DFT results

hexagonal Sc$_{3}$Pd$_{2}$In$_{4}$ (#174) was studied in PBEsol, where its compression modulus equals 95 GPa.
Mn3CP (Cmcm) was studied in SevenNet-l3i5 (machine-learned potential) (remark: doubtful: it relaxed to a cell whose proportions differ from the given one's by over 8%), where its compression modulus equals 207 GPa.
Cs2ScRuO6 (Fm-3m) was studied in r²SCAN, where its compression modulus equals 131 GPa.
tetragonal La$_{2}$CoLiC (#123) was studied in MACE-MPA-0 (machine-learned potential), where its compression modulus equals 70 GPa.
Within PET-OMat-S (machine-learned potential), monoclinic MoV$_{3}$O$_{8}$ (#10) (remark: doubtful: it relaxed to a cell whose proportions differ from the given one's by over 8%) is found to have a compression modulus of 212 GPa.
tetragonal Ni$_{9}$ZnSn$_{2}$ (#123) was studied in r²SCAN, where its compression modulus equals 187 GPa.
Within r²SCAN, tetragonal TaCo$_{4}$Si$_{5}$ (#123) (same cell size and shape as TaCo$_{4}$Al$_{5}$) is found to have a compression modulus of 150 GPa.
rhombohedral Cd$_{4}$Zn$_{3}$S$_{6}$Se (#160) was studied in Stillinger-Weber (force field), where its compression modulus equals 74 GPa.
CaNiSi2 (Cmcm) was studied in PBEsol, where its compression modulus equals 103 GPa.
Within PBEsol, tetragonal TaIr$_{3}$Ga$_{2}$ (#123) (P = 5 GPa) is found to have a compression modulus of 291 GPa.
Within PET-OMAD-S (machine-learned potential), Ta3Pt4 (I4/mmm) is found to have a compression modulus of 246 GPa.
Within SOGGA, cubic Cr$_{3}$Sn (#223) is found to have a compression modulus of 223 GPa.
Within PET-OMat-S (machine-learned potential), tetragonal MnNi$_{2}$Al (#123) is found to have a compression modulus of 156 GPa.
orthorhombic Zr$_{3}$NbCN$_{3}$ (#38) was studied in r²SCAN, where its compression modulus equals 264 GPa.
cubic TiPdNi$_{4}$ (#216) was studied in PET-OMat-S (machine-learned potential), where its compression modulus equals 188 GPa.
tetragonal LaHgGa$_{2}$Al$_{4}$ (#123) was studied in PBEsol, where its compression modulus equals 76 GPa.